Simulation summary

monoclinic HfO2 (P21/c), Ta on Hf's site next to Zr on Hf's site, charge -1, spin 1, about C1 symmetry, nucleus: Hf with 7 O at 2.04 to 2.26 Å, 3.4 Å from the atom with the most spin
functional: DD-PBE0 on HSE06 geometries
remark: hardly checked against measurements for such a metal; the isotropic part lacks core polarization
¹⁷⁷Hf Fermi contact hyperfine interaction: 6.56 MHz
axial part (A∥ − A_iso)/2 of the ¹⁷⁷Hf hyperfine tensor: -0.13 MHz